Calculated properties

Cu13Mg6Co4Sb3O26 (R3, No. 146) / r²SCAN+U / Fermi-level spin polarization magnitude: 98 %